the reaction of the [Cu(H2O)4]⁺ cation with the C3H5NO2S²⁻ dianion in water to produce [Cu(C3H5NO2S)(H2O)]⁻ plus 3 H2O (ligand, in any protonation state: L-cysteinate) was studied in PBE0-D3(BJ)/SMD//B3LYP-D4 with no outer waters (remark: the same calculation in ωB97M-V/SMD missed its lab check; the method's mean absolute error on like measurements is 8.8 log units), where its decadic logarithm of the complexation constant at 25 °C equals 25.3. [Ru(H2O)6]³⁺(aq) + C4H4O4²⁻(aq) ⇌ [Ru(C4H5O4)(OH)(H2O)4]⁺(aq) + H2O (ligand, in any protonation state: succinate) was studied in ωB97M-V/SMD//B3LYP-D4 with no outer waters (remark: this method missed its lab check; the method's mean absolute error on like measurements is 8.1 log units), where its decadic logarithm of the complexation constant at 25 °C equals 26.8 and its standard Gibbs free energy of reaction at 25 °C equals -153.0 kJ mol⁻¹. Within r2SCAN-D4/SMD//B3LYP-D4 with no outer waters, aqueous complex formation ([Cu(H2O)6]^2+ + C5H7O2^- = [Cu(C5H7O2)(H2O)4]^+ + 2 H2O) (ligand, in any protonation state: acetylacetonate) (remark: the same calculation in ωB97M-V/SMD missed its lab check; the method's mean absolute error on like measurements is 8.8 log units) is found to have a decadic logarithm of the complexation constant at 25 °C of 22.3. the reaction of the [In(C3H2O4)(H2O)4]⁺ cation with the C3H2O4²⁻ dianion in water to produce [In(C3H2O4)2(H2O)2]⁻ plus 2 H2O (ligand, in any protonation state: malonate) was studied in LC-ωPBE-D3(BJ)/SMD//B3LYP-D4 with no outer waters (remark: the same calculation in ωB97M-V/SMD missed its lab check; the method's mean absolute error on like measurements is 8.8 log units; a structure keeps a stray imaginary mode), where its decadic logarithm of the complexation constant at 25 °C equals 18.2. the aqueous equilibrium [Au(H2O)4]³⁺ + C3H3N2⁻ ⇌ [Au(C3H4N2)(OH)(H2O)2]²⁺ + H2O (ligand, in any protonation state: pyrazole) was studied in PBE0-D3(BJ)/SMD//B3LYP-D4 with no outer waters (remark: the same calculation in ωB97M-V/SMD missed its lab check; the method's mean absolute error on like measurements is 8.8 log units), where its decadic logarithm of the complexation constant at 25 °C equals 54.1. Within ωB97M-V/SMD//B3LYP-D4 with 12 explicit outer waters plus a DLPNO-CCSD(T) correction found without them, [Cu(H2O)4]⁺(aq) + CH5N(aq) ⇌ [Cu(CH5N)(H2O)3]⁺(aq) + H2O (ligand, in any protonation state: methylamine) (remark: the same calculation in ωB97M-V/SMD missed its lab check; the method's mean absolute error on like measurements is 2.3 log units) is found to have a decadic logarithm of the complexation constant at 25 °C of 7.7. [In(H2O)6]³⁺ + CH2N5⁻ ⇌ [In(CH3N5)(OH)(H2O)4]²⁺ + H2O in water (ligand, in any protonation state: 5-aminotetrazolate) was studied in DLPNO-CCSD(T)/CBS//B3LYP-D4 plus ωB97M-V/SMD solvation with no outer waters (remark: the same calculation in ωB97M-V/SMD missed its lab check; the method's mean absolute error on like measurements is 9.5 log units), where its decadic logarithm of the complexation constant at 25 °C equals 11.4. [Al(H2O)6]³⁺ + NO3⁻ ⇌ [Al(NO3)(H2O)5]²⁺ + H2O in water (ligand, in any protonation state: nitrate) was studied in DLPNO-CCSD(T)/CBS//B3LYP-D4 plus ωB97M-V/SMD solvation with no outer waters (remark: the same calculation in ωB97M-V/SMD missed its lab check; the method's mean absolute error on like measurements is 9.5 log units), where its decadic logarithm of the complexation constant at 25 °C equals 3.6. the aqueous equilibrium [In(H2O)6]³⁺ + C6H15NO3 ⇌ [In(C6H15NO3)(H2O)3]³⁺ + 3 H2O (ligand, in any protonation state: triethanolamine) was studied in ωB97M-V/SMD//B3LYP-D4 with no outer waters (remark: this method missed its lab check; the method's mean absolute error on like measurements is 8.1 log units), where its decadic logarithm of the complexation constant at 25 °C equals 13.8 and its standard Gibbs free energy of reaction at 25 °C equals -78.7 kJ mol⁻¹. Within PBE0-D3(BJ)/SMD//B3LYP-D4 with no outer waters, the substitution of F⁻ for H2O in [FeF2(H2O)4]⁺ to form [FeF3(H2O)3] in aqueous solution (remark: the same calculation in ωB97M-V/SMD missed its lab check; the method's mean absolute error on like measurements is 8.8 log units) is found to have a decadic logarithm of the complexation constant at 25 °C of 18.1. Within r2SCAN-D4/SMD//B3LYP-D4 with 12 explicit outer waters, the reaction [In(H2O)6]³⁺ + C3H6NO3⁻ ⇌ [In(C3H6NO3)(H2O)4]²⁺ + 2 H2O in aqueous solution (ligand, in any protonation state: L-serinate) (remark: the same calculation in ωB97M-V/SMD missed its lab check; the method's mean absolute error on like measurements is 1.9 log units) is found to have a decadic logarithm of the complexation constant at 25 °C of 12.0. Within PBE0-D3(BJ)/SMD//B3LYP-D4 with no outer waters, the aqueous equilibrium [Au(H2O)2]⁺ + SO4²⁻ ⇌ [Au(SO4)(H2O)]⁻ + H2O (ligand, in any protonation state: sulfate) (remark: the same calculation in ωB97M-V/SMD missed its lab check; the method's mean absolute error on like measurements is 8.8 log units) is found to have a decadic logarithm of the complexation constant at 25 °C of 9.9.